When a 4-atom Rh nanocluster on the clean (10-10) face of wurtzite-type ZnO (lowest form found, unreacted with the surface) is calculated with r²SCAN+rVV10 (remark: this method missed its lab check; rests on an intact structure that is metastable against reacting with the surface; its magnetic state differs between methods), the fragmentation energy, N → 2 + 2 atoms, both fragments adsorbed is 1.82 eV.
We ran HSE06+D3(BJ)//r²SCAN+rVV10 on a 4-atom Rh cluster on monolayer MoSe2 (lowest form found, unreacted with the surface) (remark: the same calculation in r2SCAN+rVV10 missed its lab check; rests on an intact structure that is metastable against reacting with the surface) and found that its fragmentation energy, N → 2 + 2 atoms, both fragments adsorbed is 1.47 eV.